r²SCAN-D4/SMD//B3LYP-D4 run on the aqueous cleavage of the Hf-N bond of Hf(OH)3-NH2 (a cluster model of the oxidised surface of a nitride of Hf) by HF2⁻, 3 further explicit waters, etchant at 1 mol/L, a path on which the metal first binds the new group (remark: this method missed its lab check; includes the metal's uptake of water; the metal may hold too few waters) finished: ΔGPC relative to isolated reactants (T = 25 °C) = -176.2 kJ/mol
r²SCAN-D4/SMD//B3LYP-D4 run on the aqueous cleavage of the Ge-N bond of GeF3-NH2 (a cluster model of the oxidised surface of a nitride of Ge) by HCl, 3 further explicit waters, etchant at 1 mol/L, its parts already together, associative path (remark: this method missed its lab check) finished: ΔGPC relative to isolated reactants (T = 25 °C) = -86.7 kJ/mol
ωB97M-V/C-PCM//B3LYP-D4 run on reaction of the silicon oxynitride model cluster Si(NH₂)(OH)₂-OSiH₃ with HF and H₃O⁺ in water to break the Si–O bond, associative mechanism, 3 additional explicit waters, preformed etchant complex at 1 mol/L (remark: this method missed its lab check) finished: ΔGPC relative to isolated reactants (T = 25 °C) = -46.5 kJ/mol
LC-ωPBE-D3(BJ)/SMD//B3LYP-D4 run on the aqueous cleavage of the Si-O bond of SiF3-OSiH3 (a cluster model of SiO2) by F⁻, 4 further explicit waters, etchant at 1 mol/L, associative path (remark: this method missed its lab check) finished: ΔGPC relative to isolated reactants (T = 25 °C) = -21.2 kJ/mol
PBE0-D3(BJ)/SMD//B3LYP-D4 run on aqueous Si(OH)F₂-OSiH₃ + OH⁻ reaction (Si–O cleavage, SiO₂ cluster model), 6 additional explicit H₂O, etchant at 1 mol L⁻¹, associative reaction path (remark: this method missed its lab check) finished: ΔGPC relative to isolated reactants (T = 25 °C) = -37.2 kJ/mol
ωB97M-V/C-PCM//B3LYP-D4 run on aqueous SiF₃-OSi(OH)₃ + HF₂⁻ reaction (Si–O cleavage, SiO₂ cluster model), 2 additional explicit H₂O, etchant at 1 mol L⁻¹, associative reaction path (remark: this method missed its lab check) finished: ΔGPC relative to isolated reactants (T = 25 °C) = -47.3 kJ/mol
LC-ωPBE-D3(BJ)/SMD//B3LYP-D4 run on H₃PO₄-mediated Si–O bond scission in the SiO₂ model cluster Si(OSiH₃)(OH)₂-OSiH₃ in water, 1 extra explicit H2O, 1 M etchant, associative mechanism (remark: this method missed its lab check) finished: ΔGPC relative to isolated reactants (T = 25 °C) = 25.7 kJ/mol
LC-ωPBE-D3(BJ)/SMD//B3LYP-D4 run on Ga–O scission by 2 HF(aq) in the Ga(OH)₂(H₂O)-OGa(OH)₂(H₂O) cluster representing Ga₂O₃, with 3 extra waters treated explicitly, 1 mol L⁻¹ preassembled etchant, metal first coordinates the incoming group (remark: this method missed its lab check; includes the metal's uptake of water; the metal may hold too few waters; forms with a further bridge, which can be much lower, were left out) finished: ΔGPC relative to isolated reactants (T = 25 °C) = -34.8 kJ/mol
ωB97M-V/C-PCM//B3LYP-D4 run on the aqueous cleavage of the Si-Si bond of Si(OH)3-Si(SiH3)(GeH3)2 (a cluster model of SiGe) by F⁻, 3 further explicit waters, etchant at 1 mol/L, associative path (remark: this method missed its lab check) finished: ΔGPC relative to isolated reactants (T = 25 °C) = -69.8 kJ/mol
r²SCAN-D4/SMD//B3LYP-D4 run on wet-etch step in which OH⁻(aq) cleaves the Si-Si bond of SiH₃-SiH₃ (cluster model of Si), 4 additional explicit H₂O, etchant at 1 mol L⁻¹, associative reaction path (remark: this method missed its lab check) finished: ΔGPC relative to isolated reactants (T = 25 °C) = -75.9 kJ/mol
LC-ωPBE-D3(BJ)/SMD//B3LYP-D4 run on HF-mediated In–N bond scission in the InN model cluster InCl₂(H₂O)-NH₂ in water, 3 added explicit waters, c(etchant) = 1 mol/L, via initial addition of the new group to the metal (remark: this method missed its lab check; includes the metal's uptake of water; the metal may hold too few waters) finished: ΔGPC relative to isolated reactants (T = 25 °C) = -8.2 kJ/mol
ωB97M-V/SMD//B3LYP-D4 run on Si-Si bond cleavage in Si(OH)₃-SiH(SiH₃)₂ (a cluster model of silicon) by F⁻ in aqueous solution, 3 additional explicit H₂O, etchant at 1 mol L⁻¹, associative reaction path (remark: this method missed its lab check) finished: ΔGPC relative to isolated reactants (T = 25 °C) = -73.9 kJ/mol
ωB97M-V/SMD//B3LYP-D4 run on Si–Si bond scission in Si(OH)₃-Si(GeH₃)₃ (SiGe cluster model) by aqueous F⁻, 3 additional explicit H₂O, etchant at 1 mol L⁻¹, associative reaction path (remark: this method missed its lab check) finished: ΔGPC relative to isolated reactants (T = 25 °C) = -72.9 kJ/mol
ωB97M-V/SMD//B3LYP-D4 run on the aqueous cleavage of the Si-Si bond of Si(OH)2-Si on an edge of a ten-atom cage cut from silicon and capped with H, as on a (100) face (a cluster model of silicon) by water (helped by NH3), 3 further explicit waters, etchant at 1 mol/L, associative path (remark: this method missed its lab check) finished: ΔGPC relative to isolated reactants (T = 25 °C) = -73.0 kJ/mol
ωB97M-V/C-PCM//B3LYP-D4 run on aqueous OH⁻ cleaving the Si-Si bond of SiH(OH)-SiH₂ in the ring SiH(OH)(SiH₂)₅ (amorphous Si, cluster model), 3 additional explicit H₂O, etchant at 1 mol L⁻¹, associative reaction path (remark: this method missed its lab check) finished: ΔGPC relative to isolated reactants (T = 25 °C) = -98.2 kJ/mol
ωB97M-V/C-PCM//B3LYP-D4 run on H₂PO₄⁻-induced splitting of the Si–N bond of the water-solvated silicon nitride cluster Si(OH)F₂-NHSiH₃, 3 additional explicit H₂O, etchant at 1 mol L⁻¹, associative reaction path (remark: this method missed its lab check) finished: ΔGPC relative to isolated reactants (T = 25 °C) = -21.8 kJ/mol